Simulation summary

Cu (space group Fm-3m), decohesion at a (111) layer of interstitial fluorine atoms, Γ_F = 4.52 nm⁻² (1 per 4 primitive 2D cells), cell charge q = 0, cleaved between atomic planes spaced by 2.06 Å by RPBE on rescaled r²SCAN geometries (remark: not checked against measurements) => change in rigid work of separation per F atom relative to the pure crystal -2.45 eV, ideal cleavage strength (rigid separation, estimated at the opening where the r2SCAN stress peaks) 5.03 GPa, relative change in peak traction compared with the pure crystal, estimated at the r2SCAN peak opening -71.0 %
freestanding (101)-oriented ZrO2 thin film 8 cation layers thick, cut from the ferroelectric orthorhombic Pca2_1 phase, polar c axis, 37 Å² surface cell with 3 H2O adsorbed per face and 1 H⁺ moved from the P+ face to the P− face by r²SCAN+rVV10 (remark: not checked against measurements) => avg. O bond length (O CN = 3, negative polar face) 2.13 Å, mean Bader charge q_B of oxygen with 3 cation neighbours at the negatively polarised face -1.32 e, average M–OH bond length for OH attached to 1 metal center at the P− surface 2.22 Å, mean Bader charge of OH ligands bound to 1 cation on the face at the negative end of the polarization -0.70 e, mean metal–OH distance for OH bonded to 2 metal atoms at the negative polar face 2.22 Å, average net Bader charge of 2-fold cation-coordinated OH at the negative polar surface -0.71 e
HF-induced splitting of Si(SiH3)2(OH)-GeH3 (SiGe model cluster) at its Si–Ge bond under aqueous conditions, microsolvated by 3 extra waters, 1 mol/L etchant, associative route by r²SCAN-D4/SMD//B3LYP-D4 (remark: this method missed its lab check; the change with temperature is unreliable; ωB97M-V's barriers for Ge and SiGe are far above those from measured etch rates) => per-bond log10 TST rate (rate in s⁻¹) for 1 M etchant at T = 80 °C 0.4
MoO(OH)Cl2* → MoO2Cl2* + H* on Mo(111) by RPBE//rev-vdW-DF2 (remark: this method puts whole depositions too far uphill) => reaction energy for separately adsorbed reactants and products -0.54 eV
amorphous Ga-Zn-O with Ga:Zn = 1:2, Ga atom (with a share of the trapped electrons; neighbours O at 1.92, 1.92 and 1.97 Å; nearest metal Zn at 2.57 Å; 1.65 Å from the defect) at an O vacancy (charge 0; the missing O was bonded to 1 Ga and 3 Zn; nearest metals Zn at 1.5 Å, Ga at 1.7 Å, Zn at 2.0 Å, Zn at 3.1 Å and Zn at 3.2 Å) by LAK on r²SCAN geometries (remark: such values missed their lab check; a learned potential made the glass) => NQCC C_Q for Ga-71 -23.1 MHz, EFG tensor asymmetry 0.28
gaseous SiH3(nPr), name: propylsilane by ωB97M-V//ωB97X-D3(BJ) (remark: not checked against measurements) => vertical ionization potential 10.68 eV, adiabatic IE 9.63 eV
*AlCl2F → *AlClF + *Cl on Al3Ti(110) (Al-terminated) by r²SCAN+rVV10//rev-vdW-DF2 (remark: this method puts whole depositions too far uphill) => reaction energy for separately adsorbed reactants and products 0.32 eV
HfF2(OH)⁻ formation through loss of neutral OH in DEA to gaseous HfF2(OH)2 by CCSD(T)//ωB97X-D3(BJ) (remark: not checked against measurements) => thermochemical onset at 0 K 4.73 eV
gas-phase reaction SnH2(NMe2)2 → SnH(NMe2)2 + H by ωB97M-V//PBE0-D3(BJ) => bond-breaking enthalpy at 298 K 295.8 kJ mol⁻¹, ΔG_r at 298 K and 1 bar 259 kJ mol⁻¹, ΔG_r at 500 K and 1 bar 233 kJ mol⁻¹, ΔG_r at 700 K and 1 bar 207 kJ mol⁻¹
Ta(NH2)I4* → Ta(NH2)I3* + I* on the N-terminated ε-TaN(10-11) surface by r²SCAN+rVV10//rev-vdW-DF2 (remark: the same calculation in rev-vdW-DF2 missed its lab check; the barrier may be far too high, as the path may not begin at the reactant's lowest pose) => activation energy from the adsorbed reactant 0.71 eV
WOF adsorbed on the W(110) surface by RPBE//rev-vdW-DF2 (remark: the same calculation in rev-vdW-DF2 missed its lab check on binding energies) => Gibbs adsorption energy within the harmonic approximation at 200 °C and 10 Pa -3.87 eV, Gibbs adsorption energy within the harmonic approximation at 300 °C and 10 Pa -3.58 eV, Gibbs adsorption energy within the harmonic approximation at 400 °C and 10 Pa -3.29 eV
GaPd2Y (space group Pnma), structure relaxed with r2SCAN, axes chosen so that a > b > c by PBEsol + Boltzmann transport with a constant relaxation time (remark: the same calculation in r2SCAN missed its lab check on Hall coefficients for a constant mean free path) => ordinary low-field Hall coefficient R_H for B ∥ a at 295 K (negative for electrons) 1.40 ×10⁻¹⁰ m³/C, weak-field ordinary Hall coefficient at 295 K with the magnetic field along the b axis 2.49 ×10⁻¹⁰ m³/C, ordinary Hall resistivity per unit field ρ_H/B at 295 K for weak B along c (negative for electron-like conduction) 2.17 ×10⁻¹⁰ m³/C, orientationally averaged weak-field ordinary Hall coefficient at 295 K 2.02 ×10⁻¹⁰ m³/C